{"formula": "tetragonal Fr₂NiH₄", "sg": "I4/mmm, no. 139", "case": "pressure: 1.5 GPa", "xc": "PET-MAD-S 1.6 (machine-learned potential)", "mean atomic volume [Å^3/atom]": 23.1}
{"formula": "orthorhombic Rb₄K₈SbAsBi₂", "sg": "Imm2, no. 44", "case": "pressure: 1 GPa", "xc": "PBEsol", "remark": "doubtful: the gap is so narrow that the bands may be crossed or inverted", "calculated direct band gap [eV]": 0.072}
{"formula": "trigonal Ti₃Sn₂S₃Se₇", "sg": "P3m1, no. 156", "case": "lattice fixed to that of Hf₃Sn₂S₃Se₇", "xc": "HSE06", "calculated band gap [eV]": 0.83}
{"formula": "BeO", "sg": "P42/mnm", "xc": "WC", "photon energy at which the absorption coefficient reaches 10 μm⁻¹ [eV]": 7.653, "reflectivity at 589 nm [%]": 7.331, "real refractive index (589 nm)": 1.743, "absorption index k at 589 nm": 0.000, "real refractive index (193 nm)": 1.946, "absorption index k at 193 nm": 0.000, "lab value": "BeO (hexagonal, P63mc): refractive index 1.72 (at 589 nm)"}